Crystal	Space group	Case	Functional	Formation energy per atom [eV/atom]
LiCu$_{3}$Si$_{2}$	P$\bar{3}$m1	-	AM05	0.21
Mo$_{2}$Se$_{3}$Te	P3m1	-	PBE+D3(BJ)	-0.56
GaAlN$_{2}$	P3m1	P3m1 ordered phase, 17% dissimilar pairs	PBEsol	-1.07
La$_{2}$TiFeO$_{6}$	Fm$\bar{3}$m	-	PBEsol	-2.91